Computed values

NbTi2ZrSi8 [Pm]; PET-OMAD-S (machine-learned potential); lowest optical phonon at the zone centre (negative if imaginary) 141.7 cm⁻¹
NiFe2Cr [P4mm]; DFT (LDA); magnetic moment 0.7 μB/atom
perovskite yttrium chromite; DFT-PBE (remark: not the ground state); lowest optical phonon at the zone centre (negative if imaginary) 98.22 cm⁻¹
rock-salt MgS [Fm-3m]; r2SCAN+D3(BJ)-ATM; mean electronic relative permittivity 4.904; long-wavelength refractive index (mean over directions) 2.215; birefringence (extraordinary less ordinary index) 0.000 [lab value: electronic permittivity 5.11 (rock-salt), refractive index 2.268 (at 589 nm, 298 K)]